Computed values

* InGaZnO4 in a low-density amorphous state at 5.24 g/cm³, In atom (neighbours O at 2.09, 2.12, 2.13, 2.16 and 2.26 Å; nearest metal In at 3.16 Å; 4.21 Å from the defect) at an O vacancy (charge +1; the missing O was bonded to 2 Ga and 1 Zn; nearest metals Ga at 1.8 Å, Ga at 1.8 Å, Zn at 2.2 Å, Ga at 3.2 Å and In at 3.4 Å): HSE06 on r2SCAN geometries (remark: not checked against measurements; a learned potential made the glass; this method's Ga and In couplings were 30 to 70% too small in two measured radicals; the isotropic part lacks core polarization; this form is never the stable one in HSE06) isotropic ¹¹⁵In hyperfine coupling 100 MHz, principal ¹¹⁵In hyperfine value (smallest in size) 96.0 MHz, principal ¹¹⁵In hyperfine value (middle in size) 97.0 MHz, principal ¹¹⁵In hyperfine value (largest in size) 108 MHz